Simulation summary

We ran r2SCAN on Ba2Pd6PtSi (C2/m) and found that its real part ε1 of the complex permittivity for 633 nm light is 2.3 and its imaginary permittivity ε″ at 633 nm is 21.
When WFe4Al (F-43m) is calculated with r2SCAN, the magnetic moment at the W site is -0.69 Bohr magnetons, the magnetic moment at the Fe site is 2.42 Bohr magnetons and the magnetic moment at the Al site is -0.07 Bohr magnetons.
We ran r2SCAN on orthorhombic Sc₄SbSe₂ (#63) and found that its absorptive part of the interband relative permittivity at 0.5 eV is 61, its absorptive part of the interband relative permittivity at 0.75 eV is 37, its absorptive part of the interband relative permittivity at 1 eV is 23, its absorptive part of the interband relative permittivity at 1.25 eV is 16, its absorptive part of the interband relative permittivity at 1.5 eV is 15 and its absorptive part of the interband relative permittivity at 2 eV is 11.
We ran r2SCAN+rVV10 shifted to the HSE06 gap on MgSb2Te4 (R-3m) and found that its ordinary refractive index at 589 nm is 5.32 and its refractive index n in the crystallographic c direction at λ = 589 nm is 6.23.
We ran r2SCAN on monoclinic AcCs₃F₇ (#8) and found that its density-of-states mass of conduction electrons is 22 m_0, its effective density of states in the conduction band at room temperature is 2.6e+21 per cm³, its hole effective mass mh* is 3.4 m_0, its effective hole mass for density of states calculations is 4.6 m_0, its valence-band effective DOS at room temperature is 2.5e+20 per cm³ and its E(VB) − E(VB−1) in the spin channel of the valence-band maximum is 0.14 eV.
We ran r2SCAN on tetragonal ZrTl₂Cl₅F (#107) and found that its r2SCAN Eg w/o SOC is 3.64 eV.
We ran r2SCAN on cubic Pt₂B (#225) and found that its small-sphere absorption in water over the 400–700 nm range is 16 μm²/μm³ and its small-sphere absorption in water over the 700–1350 nm range is 5.5 μm²/μm³.
When ErCo5P3 (Pnma) is calculated with r2SCAN, the E_form is -0.79 eV/atom.